Simulation summary

According to HSE06 on r2SCAN geometries, an In atom (bonded to 5 O; 3.63 Å from the defect) at interstitial H (charge -1; as H on metal; nearest metals In at 1.8 Å, In at 2.0 Å, Ga at 2.7 Å, In at 3.5 Å and In at 3.6 Å) in amorphous In-Ga oxide (In:Ga = 2:1) (remark: such values missed their lab check, which had only other elements; a learned potential made the glass; usually not the lowest form at this charge; includes a lasting rearrangement of the glass; the sign means little, as η is near 1) has a quadrupole coupling C_Q of ¹¹⁵In of 281 MHz.
At the HSE06 on r2SCAN geometries level, an In atom (bonded to 5 O; 3.55 Å from the defect) at interstitial H (charge -1; as a hydroxyl; nearest metals Zn at 2.4 Å, In at 2.8 Å, In at 2.9 Å, In at 3.0 Å and In at 3.1 Å) in amorphous In-Zn oxide (In:Zn = 2:1) (remark: such values missed their lab check, which had only other elements; a learned potential made the glass; metals trap two of the electrons, and in HSE06 such forms are almost never as stable as charge +1) shows a quadrupole coupling C_Q of ¹¹⁵In of 338 MHz.